DFT results

Neutral Hᵢ in cadmium sulfide in R3m (24-atom cell) was studied in r2SCAN, where its max. displacement of host atoms equals 0.658 Å.

Within r2SCAN, neutral Bᵢ in Ca₄Ag₃Ge in R3̄m (32-atom cell) is found to have a max. displacement of host atoms of 0.312 Å.